First-principles data

1. reaction Hf(CH3O)(MeCp)2N* → Hf(MeCp)2N* + CH3O* on Hf/N-terminated HfN(100): optB88-vdW//rev-vdW-DF2 (remark: the same calculation in rev-vdW-DF2 missed its lab check) transition-state energy relative to the adsorbed reactant 1.24 eV
2. reaction Ti(N(CH3)2)3(Cp)* → Ti(cyclo[CCHCHCHCH])(N(CH3)2)3* + H* on Si-terminated C54-TiSi2(111) precovered with 4.4 I per nm², slab area 1.82 × 10⁻¹⁴ cm² per cell: r²SCAN+rVV10//rev-vdW-DF2 (remark: the same calculation in rev-vdW-DF2 missed its lab check on clean surfaces' barriers; the layer rearranges into a higher form than its reference, and a lower one may exist; the clean surface was searched harder than the layer; it binds differently on the clean surface) transition-state energy relative to that on the clean surface, both referenced to the gas phase 0.78 eV
3. S on Si's site near the interface of SiO2 on Si(001) (model 3), 3.7 Å on the silicon side of interface no. 1: r2SCAN meta-GGA (remark: one site in one model; the same calculation in HSE06 missed its lab check) trap energy E_T − E_V for the +1/0 transition, referenced to the Si valence band 0.48 eV
4. Mg monomer on Pt(100): transition-state theory on PBEsol with r²SCAN+rVV10's prefactor (remark: the same calculation in r2SCAN+rVV10 missed its lab check on barriers; the prefactor is assumed, and may be tenfold off) rate constant k_ex(25 °C) per path for exchange with a surface atom 1.2e-06 s⁻¹, rate constant k_ex(100 °C) per path for exchange with a surface atom 0.0069 s⁻¹, rate constant k_ex(250 °C) per path for exchange with a surface atom 130 s⁻¹, rate constant k_ex(400 °C) per path for exchange with a surface atom 30000 s⁻¹